Al4 As4 Ga1 P1 in Imm2, (0 1 0) face, 10.0-Å-thick slab by r2SCAN+D3(BJ) => electron affinity 4.36 eV
As1 Ga6 In2 N7 in P3m1, neutral vacancy on the nitrogen sublattice (VN) (site 4 of 7), simulation box of 48 atoms by N12 (remark: doubtful) => net spin moment of the cell 0.240 μB, largest spin moment on one atom 0.018 μB
As1 Ca1 Pt1 in P6̄m2, (112̄0) face, 8.4-Å-thick slab by DFT-HSE06 => calculated band gap 0.00 eV; vs measured: bulk As1 Ca1 Pt1 (I41md): band gap 0 eV (a metal, no gap)
3R-silver indium oxide, gallium-on-indium substitution (GaIn), 1 out of 7 by SCAN+rVV10 => calculated widest gap near the Fermi level 0.659 eV, calculated gap between filled and empty levels 0.659 eV; vs measured: undoped AgInO2 (α, delafossite, R-3m): band gap 1.9 eV
Sc5In4Ga in P4/mmm by DFT-r2SCAN => density of states within about 0.4 eV of the Fermi level 0.781 states/eV per atom
Ir6 Ru1 V1 in P4/mmm, neutral vanadium-on-ruthenium antisite, simulation box of 32 atoms by DFT-r2SCAN => mean outward shift of the defect site's first shell of neighbours -0.012 Å, largest shift of a host atom 0.014 Å
Cs1 H4 K3 S2 Se2 in P1 by DFT-HSE06 => onset of strong absorption (10 per μm) 4.899 eV, reflectance at 589 nm 7.578 %, refractive index at 589 nm 1.760, extinction coefficient at 589 nm 0.000, refractive index at 193 nm 1.792, extinction coefficient at 193 nm 0.555
Ba2 O6 Ti1 Zr1 in P4mm, neutral zirconium self-interstitial (Zrᵢ), 30-atom supercell, elemental reference states by DFT-HSE06 (remark: doubtful: it includes the strain energy of another functional's geometry) => defect formation energy 6.49 eV
As1 B4 P2 Sb1 in P4̄m2, tellurium-on-arsenic substitution (TeAs), 1 out of 8 by PBEsol+D3(BJ) (remark: doubtful: it includes the strain energy of another functional's geometry) => substitution energy 2.18 eV
Hf1 Mo1 N2 in Pnma, (1 0 0) face, 13.6-Å-thick slab by DFT-HSE06 => density of states within about 0.2 eV of the Fermi level 0.234 states/eV per atom
Au3 La2 Zn6 in P31m, neutral vacancy on the zinc sublattice (VZn) (8-fold site), 33-atom supercell, elemental reference states by DFT-r2SCAN => defect formation energy 0.88 eV
Hf6 O1 in R3̄, vanadium-on-hafnium substitution, 1 out of 24 by BLYP (remark: doubtful: it includes the strain energy of another functional's geometry) => substitution energy 1.04 eV
Ag4 Pt7 in C2/m, (0 0 1) face, 13.4-Å-thick slab by HISS => work function 5.48 eV
Cu4 Pd5 W1 in P4/mmm, (1 1 0) face, 7.9-Å-thick slab by r2SCAN+SOC => density of states within about 0.2 eV of the Fermi level 0.660 states/eV per atom
Mg2 Pd1 Y1 in Cmcm, gold-on-palladium substitution (AuPd), 1 out of 6 by DFT (LDA) => density of states within about 0.4 eV of the Fermi level 0.584 states/eV per atom
Mo1 S3 Se1 W1 in Imm2, neutral vacancy on the molybdenum sublattice (VMo) (site 2 of 2), 24-atom supercell, elemental reference states by r2SCAN+D3(BJ) => defect formation energy 7.09 eV
CaNi4Al8 in C2/m, neutral Ca-on-Ni antisite, 26-atom cell by DFT-HSE06 => density of states within about 0.4 eV of the Fermi level 0.254 states/eV per atom
Al1 N2 Ru1 Ti4 in P6̄m2 by DFT-HSE06 => density of states within about 0.2 eV of the Fermi level 0.435 states/eV per atom
Cd2 F5 K1 in Immm, (1 0 0) face, 5.2-Å-thick slab by DFT-r2SCAN => ionization energy 7.08 eV
Al3 Zr2 in P4/m, (1 1 0) face, 18.7-Å-thick slab by DFT-HSE06 => calculated band gap 0.00 eV
CaY2Cu in P4/mmm by PET-OMAD-S (machine-learned potential) => energy of formation -0.06 eV/atom
Bi3 Cs4 Tl1 in Pmm2, neutral thallium-on-bismuth antisite (TlBi) (site 2 of 3), 32-atom supercell, elemental reference states by DFT-HSE06 (remark: doubtful: it includes the strain energy of another functional's geometry) => defect formation energy 1.28 eV
In1 Sb1 Se3, neutral antimony-on-indium antisite (SbIn) in a sheet, simulation box of 35 atoms by TM (remark: doubtful) => ionization energy 5.36 eV
P2 Pd5 Sr2 in P4/mmm, neutral vacancy on the palladium sublattice (VPd) (12-fold site), 36-atom supercell, elemental reference states by DFT-PBEsol => defect formation energy 1.02 eV
Pd1 Si1 Sr1 in P2₁3, (0 0 1) face, 13.0-Å-thick slab by DFT-r2SCAN => mean distance to the nearest neighbour 2.591 Å, distance between the film's outermost nuclei 11.63 Å, shortest distance between two atoms 2.289 Å
La3PtTe2 in I4/mmm, (100) surface, 6.7 Å film by rev-vdW-DF2 (remark: doubtful: it includes the strain energy of another functional's geometry) => surface energy 0.89 J/m2
AgIn, (100) film, about 13 Å thick (on the ordered crystal's own axes), with Bi for the outermost In by DFT-r2SCAN => work function 4.22 eV
ZrAu2Ga in Fm-3m, (110) surface, 11.6 Å film by DFT-r2SCAN => density of states within about 0.2 eV of the Fermi level 0.511 states/eV per atom
chalcopyrite zinc tin diarsenide, vanadium-on-tin substitution, 1 out of 8 by DFT-r2SCAN => net spin moment of the cell 1.044 μB, largest spin moment on one atom 1.419 μB
MgHgTe2 in P3m1, (11-20) surface, 9.2 Å film by DFT-HSE06 => mean distance to the nearest neighbour 2.759 Å, distance between the film's outermost nuclei 7.393 Å, shortest distance between two atoms 2.725 Å
Ru1 Ta3 W2 in P4/mmm, (1 1 0) face, 4.5-Å-thick slab by DFT-HSE06 (remark: doubtful) => density of states within about 0.2 eV of the Fermi level 0.815 states/eV per atom
Pb5 S1 Se3 Te1 in I4mm by rMS-RPBEl (remark: doubtful: it includes the strain energy of another functional's geometry) => energy of formation -0.42 eV/atom